Calculated properties

formula  space group  method  result
orthorhombic lithium ytterbium gold oxide (LiYb4AuO8)  Cmmm  r2SCAN meta-GGA  energy offset ΔE to the next same-spin valence band 0.00 eV
V3O4F2  Pc  r²SCAN+U  net magnetic moment μ 0.56 μB per atom
Sr2VMoO6  Cmmm  HSE06 hybrid DFT  size of the largest magnetic moment inside any vanadium atomic sphere 0.90 μB; size of the largest magnetic moment inside any molybdenum atomic sphere 0.87 μB
Zr5Pb3Se  P63/mcm  r2SCAN meta-GGA  shortest Zr–Se bond length 2.74 angstrom; shortest Zr–Pb bond length 3.00 angstrom; nearest-neighbour Zr–Zr distance 3.06 angstrom
orthorhombic Ta-Cu-Zn-Ga compound TaCuZnGa  Pmmm  r2SCAN meta-GGA  abs. cross section per particle volume (small sphere in water, 400–700 nm) 12 μm²/μm³; abs. cross section per particle volume (small sphere in water, 700–1350 nm) 7.8 μm²/μm³
rhombohedral Y-Ru-Zn compound Y2RuZn3  R-3m  r2SCAN meta-GGA  interband imaginary permittivity ε″ at 0.5 eV 69; interband imaginary permittivity ε″ at 0.75 eV 42; interband imaginary permittivity ε″ at 1 eV 33; interband imaginary permittivity ε″ at 1.25 eV 26; interband imaginary permittivity ε″ at 1.5 eV 21; interband imaginary permittivity ε″ at 2 eV 19
tetragonal Y-Nb-Co compound YNb2Co2  I4/mmm  r2SCAN meta-GGA  real dielectric function ε_1(633 nm) 9.7; imaginary part of the dielectric function at 633 nm 21
tetragonal V-Cr-Mn compound VCrMn2  P4/mmm  r2SCAN meta-GGA  unscreened Drude plasma frequency ħω_p 4.87 eV; ħω of the lowest plasmon 15.24 eV; absorptance averaged over the solar spectrum in the opaque limit 49 %; luminous transmittance T_lum for a 10 nm thin film 26 %; spectral width of the hyperbolic regime 0.00 eV; mean imaginary dielectric constant ε₂ due to interband transitions at wavelengths of 800 to 2500 nm 15